DFT results

| crystal | case | theory | remark | binding energy to a neighbouring Mo vacancy (positive if they attract) [eV] | barrier to hop into a neighbouring Mo vacancy [eV] | activation energy of the vacancy hop relative to Mo's own (barrier difference less binding) [eV] |
|---|---|---|---|---|---|---|
| W on Mo's site in amorphous MoN | mean over sites | r2SCAN meta-GGA | not checked against measurements; a learned potential made the glass; sites were chosen for an easy hop of the host's atom | 0.09 | 1.44 | 0.06 |